Simulation summary

formula; symmetry; system; theory; result
ZrAgCsTe3; Cmcm; -; r2SCAN+rVV10; E_f -0.94 eV per atom
V2Sc3Si3; P63/mcm; -; r2SCAN meta-GGA; average energy of a set of vacancies 2.50 eV
V20RuSi4C7; Cmm2; (010) surface; r2SCAN meta-GGA; work function Φ 4.64 eV
Be2Y2GeO7; P-421m; -; an optimally tuned hybrid (PBE-based, with a spin-orbit correction); theoretical lowest direct band gap minus fundamental band gap from the optimally tuned hybrid 0.00 eV
NiGeB2O6; R-3; neutral missing O atom (v_O), O-rich; r2SCAN+U; E_f 6.82 eV
PrTa3O9; P21/m; -; r2SCAN meta-GGA; ε∞ (r2SCAN) 4.85
MoBi6O12; P1; -; HSE06 hybrid DFT; net magnetization 0.00 μB per atom
ReNa2O3; P63/mcm; -; HSE06 hybrid DFT; theoretical band gap 2.89 eV
AlLuO3 perovskite(100) surface; -; -; r2SCAN+rVV10; surface energy γ 2.01 J/m^2
ThFe2Co3; Cmmm; -; r2SCAN meta-GGA; E_f -0.05 eV per atom
Bi2Sb2Te3Se3; R3m; -; a fit to the RPA's screening (on r2SCAN's bands); screening wave vector 1.17 Å⁻¹
hcp Hf; P63/mmc; (11-23) surface; r2SCAN meta-GGA; surface energy γ 2.20 J/m^2
CuPt2Ti(114) surface; I4/mmm; -; r2SCAN meta-GGA; work function Φ 4.47 eV
Ti2SbTe2(0001) surface; R-3m; -; r2SCAN+D4; work function Φ 4.89 eV
GeAs2Te4; R-3m; no spin; r2SCAN+D4; E_f 0.01 eV per atom
Lu2Fe2P2N; C2/m; -; r2SCAN meta-GGA; lowest E_f (antisite pair) 3.09 eV